Simulation summary

tetragonal PtRh₉Ni₂ (space group P4/mmm) / r²SCAN / states at Fermi level with spin-orbit coupling: 1.11 per eV per atom / cohesive energy with spin-orbit coupling: 5.12 eV/atom
tetragonal Cu₂CaGe₂ (space group I4/mmm) / r²SCAN / plasma frequency: 6.01 eV / rms Fermi velocity: 8.99 ×10⁵ m/s / resistivity times mean free path: 12.4 ×10⁻¹⁶ Ω m² / lowest plasma frequency: 5.47 eV / highest plasma frequency: 6.97 eV / resistivity times mean free path along best axis: 9.60 ×10⁻¹⁶ Ω m²
SnMo6Te6 (space group C2/m) / r2SCAN+rVV10 / computed band gap with spin-orbit coupling: 0.00 eV
monoclinic In₂Li₂Te₃Se (space group C2) / r2SCAN+rVV10 shifted to the HSE06 gap / refractive index at 589 nm (along b): 2.80 / refractive index at 589 nm (at 40° from c): 2.81 / refractive index at 589 nm (at 14° from a): 2.87
tetragonal V₂GaO₆ (space group P4₂nm) / r2SCAN+U / electron mass (in the ab plane): 5.2 m_e / electron mass (along c): 7.8 m_e
tetragonal MgSc₂SiC (space group P4/mmm) / r²SCAN / computed band gap: 0.00 eV
orthorhombic In₄Sb₃P (space group Pmm2) / r2SCAN+rVV10 / states at Fermi level with spin-orbit coupling: 0.001 per eV per atom
Y3Se2S (space group Immm) / r²SCAN / electrons per atom (filled shells, Y 4d): 2.2 / electrons per atom (filled shells, Se 4p): 4.6 / band centre from the Fermi level (filled shells, Se 4p): -5.18 eV / electrons per atom (filled shells, S 3p): 4.6 / band centre from the Fermi level (filled shells, S 3p): -5.69 eV
trigonal Ca₂BaTe₃ (space group P3̄m1) / r2SCAN+rVV10 / gap slope with pressure: -67.8 meV/GPa / computed gap slope with log volume: 2.58 eV / computed least direct gap slope with log volume: 1.74 eV / hydrostatic bulk modulus: 38.1 GPa
trigonal InZnBiF₆ (space group P312) / r²SCAN / gap slope with pressure: -317 meV/GPa / computed gap slope with log volume: 6.92 eV / computed least direct gap slope with log volume: 6.44 eV / hydrostatic bulk modulus: 21.8 GPa
Mn2Co3Ga (space group P-3m1) / r²SCAN / shear modulus: 107 GPa / Young's modulus: 267 GPa / Poisson ratio: 0.25 / density: 8.49 g/cm³ / hydrostatic bulk modulus: 177 GPa / universal anisotropy index: 0.91
rhombohedral TaRb₂Po₃O₁₂ (space group R3̄m) / r²SCAN / unscreened plasma energy of free electrons: 1.60 eV / least unscreened plasma energy over polarisations: 1.52 eV / lowest plasmon: 21.53 eV / interband onset: 0.58 eV / sunlight absorbed by an opaque piece: 83 % / daylight through a 10 nm film: 77 %
tetragonal FeAgCaF₆ (space group P4₂nm) / r2SCAN+U / formation energy: -2.83 eV per atom
hexagonal Fe₇Ge₄ (space group P6̄m2) / r²SCAN / magnetisation: 1.31 T / spin polarisation at Fermi level: -30 %
orthorhombic Rh₂Mg₅ (space group Ibam) / r²SCAN / computed band gap: 0.00 eV
orthorhombic indium monoselenide (space group Pnnm) / r2SCAN+rVV10 / nearest neighbours (In–Se): 2.64 Å
Ni3Pd2Pt3 (space group C2/m) / HSE / computed band gap: 0.00 eV
tetragonal PtPd₂Mg₂Sc₅ (space group P4/mbm) / r²SCAN / unscreened plasma energy of free electrons: 2.75 eV / least unscreened plasma energy over polarisations: 2.44 eV / lowest plasmon: 11.92 eV / plasmonic quality −ε1/ε2 at 633 nm: 0.28 / sunlight absorbed by an opaque piece: 40 % / daylight through a 10 nm film: 29 %
orthorhombic Zn₁₀AgY (space group Pmmm) / r²SCAN / interband ε2 (0.5 eV): 75 / interband ε2 (0.75 eV): 43 / interband ε2 (1 eV): 32 / interband ε2 (1.25 eV): 30 / interband ε2 (1.5 eV): 25 / interband ε2 (2 eV): 28
tetragonal AlIr₃Ca₂Si₄ (space group P4̄m2) / r²SCAN (remark: metallic, and in good metals electrons carry most of the heat) / bulk over shear modulus: 3.28 / longitudinal sound speed: 5.05 km/s / transverse sound speed: 2.35 km/s / mean sound speed: 2.65 km/s / Debye temperature: 307 K / minimum lattice thermal conductivity: 0.82 W/(m K)
hexagonal Na₃LaMn₃O₁₅As₃ (space group P6₃/m) / r2SCAN+U / effective density of valence states at 300 K: 2.2e+20 per cm³ / distance to the next valence band of its spin: 0.00 eV / distance to the valence top of the other spin: 1.43 eV
tetragonal AlCu₆Si (space group P4/mmm) / r²SCAN / formation energy: -0.12 eV per atom
triclinic C₁₉H₁₄N₂ (space group P1̄) / r2SCAN+rVV10 / electron mass (at 8° from a): 1.6 m_e / electron mass (at 20° from the normal to the ab plane): 4.2 m_e / electron mass (at 17° from [011]): 18 m_e
CaTiO3 (space group R-3) / r²SCAN / electron mass (in the ab plane): 3.0 m_e / electron mass (along c): 11 m_e